Calculated properties

Q: What does r2SCAN+U give for copper monoxide in P42/mmc, no. 131 (remark: not an altermagnet)?
A: The spin polarisation of a current along its best direction is 0.00 %, the largest altermagnetic splitting is 0.00 eV and the mean altermagnetic splitting is 0.000 eV.

Task: estimate the r2SCAN meta-GGA result for MnFe (011) in Pmmn, no. 59.
Answer: work function 3.6 eV

Q: What does r2SCAN+rVV10 give for VSbF8 in Imm2, no. 44 (remark: the magnetic order is undecided)?
A: The net moment is 0.2 μB/atom.

Task: estimate the r2SCAN+rVV10 result for MnRu2Se5 in Pmn21.
Answer: largest atomic moment 4.22 μB, magnetisation 0.00 T and lead of parallel spins over the best other order -149 meV per magnetic atom